Computed values

Within r2SCAN+U, Gd2V2O7 (P-1) is found to have an atomic volume of 13 Å3/atom.
Within DFT-HSE06, PbFe2O4 (Ama2) is found to have an atomic volume of 16 Å3/atom.
Ba2Sr3O5 (R-3m, No. 166) was studied in DFT-r2SCAN, where its atomic volume equals 19 Å3/atom.
Mn2CoAlC (P4/mmm) was studied in DFT-r2SCAN, where its atomic volume equals 12 Å3/atom.
Within DFT-r2SCAN, Fe3Pd2Pt (Cmmm, No. 65) is found to have an atomic volume of 14 Å3/atom.
Zn4SiN4 (Pnma, No. 62) was studied in DFT-r2SCAN, where its atomic volume equals 13 Å3/atom.
Within DFT-r2SCAN, Co5Pt (R32, No. 155) is found to have an atomic volume of 12 Å3/atom.
Within r2SCAN+U, Cr5O9 (C2/c, No. 15) is found to have an atomic volume of 10 Å3/atom.
CoNiPd6Si4 (P-62m, No. 189) was studied in DFT-r2SCAN, where its atomic volume equals 13 Å3/atom.
Within DFT-r2SCAN, YNiRuIrPdZn (Cm, No. 8) is found to have an atomic volume of 16 Å3/atom.
Ca3NbO5 (P21/c, No. 14) was studied in DFT-r2SCAN, where its atomic volume equals 13 Å3/atom.
RbK2LiGe3Si (P212121) was studied in DFT-r2SCAN, where its atomic volume equals 30 Å3/atom.
Within DFT-r2SCAN, AlSi (Cmmm) is found to have an atomic volume of 18 Å3/atom.
CaMnHf2Se6 (P-31m) was studied in DFT-r2SCAN, where its atomic volume equals 26 Å3/atom.
Within DFT-r2SCAN, Cu2ZrO5 (P21/m, No. 11) is found to have an atomic volume of 12 Å3/atom.
Within r2SCAN+U+rVV10, CoSnF7 (P-1) is found to have an atomic volume of 12 Å3/atom.
BaGa2GeTe5 (Pc, No. 7) was studied in DFT-r2SCAN, where its atomic volume equals 35 Å3/atom.
Fe5AlB2 (I4/mcm, No. 140) was studied in DFT-r2SCAN, where its atomic volume equals 10 Å3/atom.
GaAlBN3 (Cc) was studied in DFT-r2SCAN, where its atomic volume equals 10 Å3/atom.
Mn2(CN2)N (P-4m2, No. 115) was studied in r2SCAN+rVV10, where its atomic volume equals 12 Å3/atom.
BaCu4N2 (P1, No. 1) was studied in DFT-r2SCAN, where its atomic volume equals 16 Å3/atom.
Within DFT-r2SCAN, Ni2VTe2 (P4mm) is found to have an atomic volume of 19 Å3/atom.
Within DFT-r2SCAN, Sr2HfRuO6 (I4/m) is found to have an atomic volume of 13 Å3/atom.
ScZr3N5 (C2/m, No. 12) was studied in DFT-r2SCAN, where its atomic volume equals 13 Å3/atom.